DFT results

Q: What does WC give for RbKAu2C4 in I4/mmm?
A: The theoretical bandgap is 2.09 eV.